Ga3NAsSb (Cm), (010) surface, 7.6 Å film by DFT-r2SCAN → mean NN distance 2.121 angstrom, slab thickness between the outermost nuclei 6.811 angstrom, shortest interatomic contact 1.857 angstrom
(1 0 0) intermetallic MgZr₂Sn surface (I4/mmm), 8.6 Å thick film by DFT-r2SCAN → mean NN distance 3.046 angstrom, slab thickness between the outermost nuclei 6.705 angstrom, shortest interatomic contact 3.034 angstrom
tantalum manganese silicide (Ta₄MnSi) (P4/mcc), (1 0 1) face, 5.8 Å thick film by DFT-r2SCAN → mean NN distance 2.489 angstrom, slab thickness between the outermost nuclei 4.269 angstrom, shortest interatomic contact 2.343 angstrom
CaI₂ (calcium iodide) (R3̄m), two-dimensional (2D) nanosheet, 2-layer slab by HSE06+D3 → mean NN distance 3.145 angstrom, separation of the outermost nuclei along the surface normal 10.66 angstrom, average interlayer spacing 7.147 angstrom
InGa4P4Sb (Imm2), (100) surface, 7.9 Å film by DFT-HSE06 → mean NN distance 2.392 angstrom, slab thickness between the outermost nuclei 7.193 angstrom, shortest interatomic contact 2.326 angstrom
(1 1 0) intermetallic NbRhCoGa surface (F4̄3m), 8.6 Å thick film by DFT-PBEsol → mean NN distance 2.499 angstrom, slab thickness between the outermost nuclei 6.608 angstrom, shortest interatomic contact 2.389 angstrom
TiPt2Cu (I4/mmm), (100) surface, 7.8 Å film by DFT-r2SCAN → mean NN distance 2.662 angstrom, slab thickness between the outermost nuclei 6.046 angstrom, shortest interatomic contact 2.635 angstrom
Hf₃ZrS₂Se₆ (Pm), two-dimensional (2D) nanosheet, 2-layer slab by HSE06+D3 → mean NN distance 2.608 angstrom, separation of the outermost nuclei along the surface normal 9.491 angstrom, average interlayer spacing 6.286 angstrom
Mg2YAs2 (P-3m1), (0001) surface, 13.7 Å film by DFT-r2SCAN → mean NN distance 2.672 angstrom, slab thickness between the outermost nuclei 11.72 angstrom, shortest interatomic contact 2.567 angstrom
(1 1 0) intermetallic Fe₂Ni₃Cu surface (P4/mmm), 3.5 Å thick film by DFT-r2SCAN → mean NN distance 2.389 angstrom, slab thickness between the outermost nuclei 2.068 angstrom, shortest interatomic contact 2.326 angstrom
(1 0 0) intermetallic Ca₂Pd₂Bi surface (P4/mbm), 3.9 Å thick film by DFT-r2SCAN → mean NN distance 2.757 angstrom, slab thickness between the outermost nuclei 2.412 angstrom, shortest interatomic contact 2.702 angstrom
(0 0 1) rock-salt lead polonide surface, 16.4 Å thick film by DFT-HSE06 → mean NN distance 3.197 angstrom, slab thickness between the outermost nuclei 13.37 angstrom, shortest interatomic contact 3.124 angstrom
(1 1 0) intermetallic Hf₃Co₂Cu surface (P4/mmm), 6.7 Å thick film by DFT-r2SCAN → mean NN distance 2.623 angstrom, slab thickness between the outermost nuclei 4.552 angstrom, shortest interatomic contact 2.497 angstrom
(1 0 0) intermetallic Zr₂Co₂Sn surface (P4/mbm), 14.2 Å thick film by DFT-r2SCAN → mean NN distance 2.611 angstrom, slab thickness between the outermost nuclei 12.76 angstrom, shortest interatomic contact 2.480 angstrom
beryllium mercury sulfide (BeHgS₂) (Pna2₁), (1 0 0) face, 16.0 Å thick film by DFT-HSE06 → mean NN distance 2.181 angstrom, slab thickness between the outermost nuclei 14.50 angstrom, shortest interatomic contact 1.984 angstrom
(101̄0) intermetallic LaRh₂NiGa₄ surface (R3̄m), 6.0 Å thick film by DFT-r2SCAN → mean NN distance 2.507 angstrom, slab thickness between the outermost nuclei 5.402 angstrom, shortest interatomic contact 2.345 angstrom
(1 0 0) intermetallic RuRh₄Pt₄ surface (I4/mmm), 12.2 Å thick film by DFT-r2SCAN → mean NN distance 2.625 angstrom, slab thickness between the outermost nuclei 10.75 angstrom, shortest interatomic contact 2.555 angstrom
(1 0 0) RaAgSF surface (P4/nmm), 8.6 Å thick film by DFT-HSE06 → mean NN distance 2.558 angstrom, slab thickness between the outermost nuclei 6.699 angstrom, shortest interatomic contact 2.423 angstrom
(1 0 0) intermetallic CaAuBi₂ surface (I4/mmm), 11.7 Å thick film by DFT-PBEsol → mean NN distance 3.034 angstrom, slab thickness between the outermost nuclei 9.654 angstrom, shortest interatomic contact 2.846 angstrom
hafnium chromium silicide (HfCrSi) (Pnma), (1 0 0) face, 13.3 Å thick film by DFT-r2SCAN (remark: doubtful) → mean NN distance 2.497 angstrom, slab thickness between the outermost nuclei 12.52 angstrom, shortest interatomic contact 2.402 angstrom
PbS₂ (lead(IV) sulfide), slab cut parallel to the (010) plane, thickness ≈ 10 Å, Ge substituted for the outermost Pb by DFT-PBEsol → mean NN distance 2.267 angstrom, separation of the outermost nuclei along the surface normal 6.627 angstrom, nearest-neighbor distance between a substituted site and the rest of the film 2.458 angstrom
hafnium tantalum carbide (HfTaC₂) (P4/nmm), (1 1 0) face, 4.5 Å thick film by DFT-r2SCAN → mean NN distance 2.186 angstrom, slab thickness between the outermost nuclei 2.314 angstrom, shortest interatomic contact 2.136 angstrom
(1 0 0) intermetallic MgTi₂Ga₂ surface (P4/mbm), 10.4 Å thick film by DFT-r2SCAN → mean NN distance 2.618 angstrom, slab thickness between the outermost nuclei 9.024 angstrom, shortest interatomic contact 2.484 angstrom
(1 0 0) matlockite-type BaFCl surface, 10.9 Å thick film by DFT-r2SCAN → mean NN distance 2.770 angstrom, slab thickness between the outermost nuclei 8.863 angstrom, shortest interatomic contact 2.513 angstrom
barium platinum aluminum phosphide (Ba₂Pt₆AlP) (R3̄m), (112̄0) face, 9.8 Å thick film by DFT-r2SCAN → mean NN distance 2.562 angstrom, slab thickness between the outermost nuclei 8.990 angstrom, shortest interatomic contact 2.329 angstrom
PrFe2Si2 (I4/mmm), (101) surface, 7.3 Å film by DFT-PBEsol → mean NN distance 2.301 angstrom, slab thickness between the outermost nuclei 6.464 angstrom, shortest interatomic contact 2.205 angstrom
intermetallic Y₃Au₂Zn, slab cut parallel to the (110) plane, thickness ≈ 13 Å, Cu substituted for the outermost Au by DFT-PBEsol → mean NN distance 2.922 angstrom, separation of the outermost nuclei along the surface normal 10.01 angstrom, nearest-neighbor distance between a substituted site and the rest of the film 2.830 angstrom
WSTe (F-43m), (001) surface, 10.2 Å film by DFT-r2SCAN → mean NN distance 2.494 angstrom, slab thickness between the outermost nuclei 8.833 angstrom, shortest interatomic contact 2.296 angstrom
(1 1 0) intermetallic Nb₃Rh surface (Fm3̄m), 6.8 Å thick film by DFT-r2SCAN → mean NN distance 2.720 angstrom, slab thickness between the outermost nuclei 4.561 angstrom, shortest interatomic contact 2.679 angstrom
(0 0 1) intermetallic Ni₆Cu₅Al surface (Immm), 10.7 Å thick film by DFT-r2SCAN → mean NN distance 2.442 angstrom, slab thickness between the outermost nuclei 8.991 angstrom, shortest interatomic contact 2.405 angstrom
Pd3Te, (110) film, about 14 Å thick, with Zr for the outermost Pd by DFT-PBEsol (remark: doubtful: the cells may differ in a second way, such as a distortion that only some of them made, so their differences needn't come from the stated change) → mean NN distance 2.645 angstrom, separation of the outermost nuclei along the surface normal 14.03 angstrom, nearest-neighbor distance between a substituted site and the rest of the film 2.647 angstrom
ScAgTe2O8 (Cmmm), (100) surface, 10.1 Å film by DFT-r2SCAN → mean NN distance 1.969 angstrom, slab thickness between the outermost nuclei 9.039 angstrom, shortest interatomic contact 1.865 angstrom